DFT results

Compound; Case; Theory; Remark; Effective U for charge state -1 [eV]
O_i near the Al2SiO5/GaN(0001) interface; 0.4 Å into the amorphous Al2SiO5 from interface 2, the N face, (000-1), of GaN against Al2SiO5, bonded to 1 H + 1 N at charge 0, bonded to 2 Al at charge -2; DFT-HSE06; "one site in one model; includes a wider rearrangement of the stack; the defect moves or rebonds away from this site; this method missed its lab check"; -0.29